Simulation summary

[PBE+D3(BJ)] TiMo2ReS8 [P3m1], on the lattice of ZrMo2ReS8: magnetic moment per atom = 0.03 μB per atom
[r²SCAN] W7Mo [P-4m2]: mean atomic volume = 16.2 Å³/atom